First-principles data

Experimentally, GaAs (F-43m) has a bulk modulus of 75.4 GPa (298 K, adiabatic). PBEsol+D3(BJ) gives SC16 GaAs a bulk modulus K of 74 GPa.
DFT-PBEsol predicts that CdNi2O4 (Fd-3m) has a cell length a of 8.447 Å, a density of 6.476 g/cm^3, a mean distance to the closest neighbouring atom of 1.977 Å, a d_min(O–first shell) of 1.950 Å and a longest O–neighbour distance in the first coordination sphere of 2.137 Å.